cubic Ag3O4Sb in P-43n, +1% axial strain in the [110] direction by r2SCAN meta-GGA -> density ρ 6.854 g/cm3, average nearest-neighbour interatomic distance 2.069 angstrom, shortest bond length from Sb to its first coordination sphere 1.896 angstrom, longest Sb bond length in the first coordination shell 1.899 angstrom, average transverse strain -0.450 %
Sc4ZnCd3Sn4 in Imm2 by PET-MAD-S 1.6 (machine-learned potential) -> bulk modulus K 73 GPa